Task: estimate the r2SCAN + T-matrix and Boltzmann transport result for Cd_Si in 4H-SiC (4H structure, defect on Si_h with net charge +1 and 3 unpaired electrons, carrier scattering not included, 1e20 defects per cm³, mean over crystal directions) (remark: this method missed its lab check on dopants that give free carriers; the defect's scattering is probably a little low; leaves out scattering by the defect's spin or reorientation).
Answer: lattice thermal conductivity at 300 K (free paths limited by boundaries to 20 nm) 24.9 W/(m K), lattice thermal conductivity at 300 K (free paths limited by boundaries to 100 nm) 52.7 W/(m K) and lattice thermal conductivity at 300 K (free paths limited by boundaries to 1000 nm) 84.8 W/(m K)

Q: What does HSE06 (partly with r2SCAN force constants) + T-matrix and Boltzmann transport give for Pb_Si in β-Si₃N₄ (neutral defect, directionally averaged) (remark: the same calculation in r2SCAN missed its lab check; rough, as it's largely extrapolated to long waves; this method makes the pure crystal's conductivity far too high)?
A: The lattice thermal conductivity at 300 K (1e21 defects/cm³) is 14.8 W/(m K).

Task: estimate the HSE06 (partly with r2SCAN force constants) + T-matrix and Boltzmann transport result for Feᵢ in cubic BAs (charge state +1, 3 unpaired electrons, free-carrier scattering neglected, defect concentration 1 × 10²⁰ cm⁻³) (remark: the same calculation in r2SCAN missed its lab check on dopants that give free carriers; leaves out scattering by the defect's spin or reorientation; rough, as its electronic state depends on the k-points).
Answer: lattice thermal conductivity at 300 K (with only the defect's force-constant change, as if it had no mass) 153 W/(m K)

Task: estimate the HSE06 (partly with r2SCAN force constants) + T-matrix and Boltzmann transport result for La_Ga in α-Ga₂O₃ (R3̄c) (uncharged defect, lanthanum relaxed away from the ideal site, mean over crystal directions) (remark: the same calculation in r2SCAN missed its lab check; the change in the bonds probably reaches beyond the atoms calculated).
Answer: lattice thermal conductivity at 300 K (1e17 defects/cm³) 14.7 W/(m K), lattice thermal conductivity at 300 K (1e18 defects/cm³) 14.6 W/(m K), lattice thermal conductivity at 300 K (1e19 defects/cm³) 14.3 W/(m K), lattice thermal conductivity at 300 K (1e20 defects/cm³) 12.1 W/(m K) and lattice thermal conductivity at 300 K (1e21 defects/cm³) 7.36 W/(m K)

Task: estimate the r2SCAN + T-matrix and Boltzmann transport result for Pᵢ in MgO (Fm3̄m) (q = -1, defect density 1×10²⁰ cm⁻³, without phonon-carrier scattering) (remark: this method missed its lab check on dopants that give free carriers; the defect's scattering is probably a little low).
Answer: lattice thermal conductivity at 300 K (with only the defect's force-constant change, as if it had no mass) 30.6 W/(m K)

Task: estimate the PBEsol (partly with r2SCAN force constants) + T-matrix and Boltzmann transport result for Na_In in ZnInGaO₄ (R3m) (ordered model, q = 0, defect density 1e20 cm⁻³, orientational average) (remark: the same calculation in r2SCAN missed its lab check; the real, disordered material conducts heat much less well).
Answer: lattice thermal conductivity at 300 K (free paths limited by boundaries to 20 nm) 4.31 W/(m K), lattice thermal conductivity at 300 K (free paths limited by boundaries to 100 nm) 6.63 W/(m K) and lattice thermal conductivity at 300 K (free paths limited by boundaries to 1000 nm) 10.3 W/(m K)

Q: What does r2SCAN + T-matrix and Boltzmann transport give for Mgᵢ in wurtzite ZnO (P6₃mc) (+2 charge state, 1 × 10²⁰ defects per cm³, excluding scattering by free carriers, isotropic average) (remark: this method missed its lab check on dopants that give free carriers; the defect's scattering is probably a little low; rough, as an atom is too loosely held to be harmonic)?
A: The lattice thermal conductivity at 300 K (with only the defect's force-constant change, as if it had no mass) is 26.3 W/(m K).

Q: What does HSE06 (partly with r2SCAN force constants) + T-matrix and Boltzmann transport give for Sc on In's site in bixbyite In2O3 (Ia-3) (C2-symmetric In site, charge +2, no free-carrier scattering, 1e20 defects/cm³) (remark: the same calculation in r2SCAN missed its lab check on dopants that give free carriers)?
A: The lattice thermal conductivity at 300 K (with only the defect's mass change) is 12.4 W/(m K).

Task: estimate the r2SCAN + T-matrix and Boltzmann transport result for Ta on Al's site in wurtzite AlN (P63mc) (charge +1, 1 unpaired electron, no free-carrier scattering, 1e20 defects/cm³, averaged over directions) (remark: this method missed its lab check on dopants that give free carriers; the defect's scattering is probably a little low; leaves out scattering by the defect's spin or reorientation; the force constants are rough).
Answer: lattice thermal conductivity at 300 K (with only the defect's force-constant change) 160 W/(m K)

Q: What does r2SCAN + T-matrix and Boltzmann transport give for Ga_Zn in zincblende ZnTe (charge state +1, free-carrier scattering neglected) (remark: this method missed its lab check on dopants that give free carriers; the defect's scattering is probably a little low)?
A: The lattice thermal conductivity at 300 K (1e17 defects/cm³) is 18.1 W/(m K), the lattice thermal conductivity at 300 K (1e18 defects/cm³) is 18.1 W/(m K), the lattice thermal conductivity at 300 K (1e19 defects/cm³) is 18.0 W/(m K), the lattice thermal conductivity at 300 K (1e20 defects/cm³) is 17.1 W/(m K) and the lattice thermal conductivity at 300 K (1e21 defects/cm³) is 12.5 W/(m K).

Task: estimate the HSE06 (partly with r2SCAN force constants) + T-matrix and Boltzmann transport result for Cᵢ in zincblende BP (F4̄3m) (neutral charge state) (remark: the same calculation in r2SCAN missed its lab check; rough, as it's largely extrapolated to long waves; from a small supercell, whose images affect the defect strongly).
Answer: lattice thermal conductivity at 300 K (1e21 defects/cm³) 39.9 W/(m K)

Q: What does PBEsol (partly with r2SCAN force constants) + T-matrix and Boltzmann transport give for As_Se in sphalerite ZnSe (charge state -1, free-carrier scattering neglected) (remark: the same calculation in r2SCAN missed its lab check on dopants that give free carriers; the defect's scattering is probably a little low; the change in the bonds probably reaches beyond the atoms calculated)?
A: The lattice thermal conductivity at 300 K (1e17 defects/cm³) is 18.2 W/(m K), the lattice thermal conductivity at 300 K (1e18 defects/cm³) is 18.1 W/(m K), the lattice thermal conductivity at 300 K (1e19 defects/cm³) is 18.1 W/(m K), the lattice thermal conductivity at 300 K (1e20 defects/cm³) is 17.3 W/(m K) and the lattice thermal conductivity at 300 K (1e21 defects/cm³) is 13.8 W/(m K).

Q: What does r2SCAN + T-matrix and Boltzmann transport give for Znᵢ in B3 AlP (q = +2, defect density 1×10²⁰ cm⁻³, without phonon-carrier scattering) (remark: this method missed its lab check on dopants that give free carriers; the defect's scattering is probably a little low)?
A: The lattice thermal conductivity at 300 K (with only the defect's force-constant change, as if it had no mass) is 71.9 W/(m K).

Q: What does r2SCAN + T-matrix and Boltzmann transport give for Pt_Ga in wurtzite GaN (charge state -1, 2 unpaired electrons, free-carrier scattering neglected, defect concentration 1 × 10²⁰ cm⁻³) (remark: this method missed its lab check on dopants that give free carriers; the defect's scattering is probably a little low; leaves out scattering by the defect's spin or reorientation)?
A: The lattice thermal conductivity at 300 K (perpendicular to c) is 64.3 W/(m K) and the lattice thermal conductivity at 300 K (along c) is 65.6 W/(m K).

Q: What does r2SCAN + T-matrix and Boltzmann transport give for Ptᵢ in zincblende GaAs (F4̄3m) (neutral charge state) (remark: this method missed its lab check; rough, as an atom is too loosely held to be harmonic)?
A: The lattice thermal conductivity at 300 K (1e17 defects/cm³) is 42.3 W/(m K), the lattice thermal conductivity at 300 K (1e18 defects/cm³) is 40.9 W/(m K), the lattice thermal conductivity at 300 K (1e19 defects/cm³) is 33.8 W/(m K), the lattice thermal conductivity at 300 K (1e20 defects/cm³) is 16.3 W/(m K) and the lattice thermal conductivity at 300 K (1e21 defects/cm³) is 4.11 W/(m K).

Task: estimate the PBEsol (partly with r2SCAN force constants) + T-matrix and Boltzmann transport result for I_Si in diamond cubic Si (Fd3̄m) (defect charge +2, spin moment 1 μ_B, phonon-electron scattering not included) (remark: the same calculation in r2SCAN missed its lab check on dopants that give free carriers; leaves out scattering by the defect's spin or reorientation; rough, as it's largely extrapolated to long waves; from a small supercell, whose images affect the defect strongly).
Answer: lattice thermal conductivity at 300 K (1e21 defects/cm³) 15.4 W/(m K)